Computed values

fluorinated ZnO(10-10) in the wurtzite structure, 11.9×10¹⁴ F/cm², reaction Zn(DME)* + 2 F* → Zn vacancy + ZnF2(DME)(g) (DME = 1,2-dimethoxyethane) at a top Zn atom (originally bonded to 4 F and 1 O), 1.34 nm² slab cell by RPBE//r2SCAN+rVV10 (remark: not checked against measurements; the surface is metastable, as it has a lower form) → desorption energy of the etch product 0.97 eV
180° DW on (21-30) in wurtzite-type GaN, IDB* model, kink interval 2½ cells, step mechanism: kink motion, biaxial strain (in the plane perpendicular to the polarization axis): -2% by LDA on r2SCAN+rVV10 geometries (remark: not checked against measurements) → wall energy 448 mJ/m², barrier for the whole wall to move one step 253.7 mJ/m²
amorphous InZnO_x (In/Zn = 1/5), 19 non-hydroxyl O atoms (those within 4 Å of the defect) at an O vacancy holding two H (charge +2; as one H on metal and a hydroxyl; the missing O was bonded to 1 In and 3 Zn; nearest metals Zn at 1.9 Å, Zn at 2.2 Å, In at 2.3 Å, Zn at 2.8 Å and Zn at 3.1 Å) by r2SCAN (remark: not checked against measurements; a learned potential made the glass; without the cell's charged background, about 0.2 eV higher per unit of positive charge) → mean initial-state O 1s binding-energy shift (relative to the same atoms without the defect) 0.12 eV
InGaZnO4 (amorphous, low density, 5.53 g/cm³), Ga atom (bonded to 4 O; 3.10 Å from the defect) at an O vacancy holding one H (charge -1; as H on metal; the missing O was bonded to 1 In, 1 Ga and 1 Zn; nearest metals Ga at 1.8 Å, Zn at 1.9 Å, In at 2.6 Å, Ga at 2.8 Å and Ga at 3.4 Å) by HSE06 on r2SCAN geometries (remark: such values missed their lab check; a learned potential made the glass; metals trap two of the electrons, and in HSE06 such forms are almost never as stable as charge +1) → quadrupole coupling C_Q of ⁷¹Ga 10.6 MHz
reaction [Ce(H2O)8]³⁺ + H2PO4⁻ ⇌ [Ce(H2PO4)(H2O)7]²⁺ + H2O in aqueous solution, ligand, in any protonation state: phosphate by PBE0-D3(BJ)/SMD//B3LYP-D4 with no outer waters (remark: the same calculation in ωB97M-V/SMD missed its lab check; the method's mean absolute error on like measurements is 8.8 log units) → log10 of the binding constant at 25 °C 5.6
dissociation of adsorbed SiBr3I into SiBr3* and I* on Si-terminated C54 TiSi2(111) by r2SCAN+rVV10//rev-vdW-DF2 (remark: the same calculation in rev-vdW-DF2 missed its lab check) → activation barrier from the adsorbed reactant 0.24 eV, energy of the transition state relative to the gas-phase reactant -0.27 eV
tetragonal HfSiO4 (No. 141), substitutional N impurity at the O site (N_O), charge 0, spin 1/2, about Cs symmetry, nucleus: Si with 3 O at 1.62 Å and 1 N at 1.71 Å, 1.71 Å from the atom with the most spin by r2SCAN on HSE06 geometries → net spin on the atom (in its Voronoi cell) 0.010 electrons
rs-Al0.67Sc0.33N with 4.17 cation% Gd, relaxed lattice parameters and positions (zero stress), one Al30Sc16Gd2N48 SQS, no configurational averaging by LDA (remark: not checked against measurements) → lattice constant a 4.225 Å
diamond cubic Si, interstitial Ar diffusion, path: the lowest for long-range travel, charge 0 by r2SCAN → migration barrier 1.19 eV
amorphous Al2O3 on amorphous InGaZn4O7, Al atom (bonded to 4 O at 1.70 to 1.80 Å; 1.8 Å from the defect's centre; 3.3 Å into the amorphous Al2O3 from the interface) at an O vacancy (charge +2; 5.1 Å into the amorphous Al2O3 from the interface) in a stack by PBEsol ΔSCF on HSE06 geometries (remark: atoms' shifts narrowly missed their lab check; one small model of the interface; includes a wider rearrangement of the stack; the frozen core made Al's shifts 12% off in test molecules) → core-level Al 2p binding-energy shift (relative to the mean line inside the amorphous Al2O3 without the defect) 0.63 eV, initial-state part of the Al 2p shift (relative to the mean line inside the amorphous Al2O3 without the defect) 0.60 eV, final-state (screening) part of the Al 2p shift (relative to the mean line inside the amorphous Al2O3 without the defect) 0.03 eV
pristine Ru(0001) surface, reaction MoCl3* → MoCl2* + Cl* (further dissociation; following MoCl5 → MoCl4* + Cl* and then MoCl4* → MoCl3* + Cl*; the grafted Mo is bonded to four Ru of the surface), in-plane supercell area 1.01 nm² by RPBE//r2SCAN+rVV10 (remark: not checked against measurements; other bonds change too; the initial surface has a lower form) → reaction energy -1.34 eV
surface reaction CH3C(C)NCHC(ads) + O(ads) → CH2C(C)NCHC(ads) + OH(ads) on Ni(111) by optB88-vdW//rev-vdW-DF2 (remark: the same calculation in rev-vdW-DF2 missed its lab check) → activation barrier from the separately adsorbed reactants 1.26 eV